Task: estimate the r2SCAN result for tetragonal barium molybdate.
Answer: electric field gradient (EFG) Vzz at barium nuclei -5.86 ×10²¹ V/m², (Vxx − Vyy)/Vzz at the Ba site 0.00, absolute value of the nuclear quadrupole coupling constant of barium 33.5 MHz, highest-frequency Ba NQR line 16.7 MHz, electric field gradient (EFG) Vzz at molybdenum nuclei 3.71 ×10²¹ V/m² and (Vxx − Vyy)/Vzz at the Mo site 0.00

Q: What does HSE06 give for RbCe2Br8 [P-1]?
A: The calculated band-gap energy is 0.31 eV.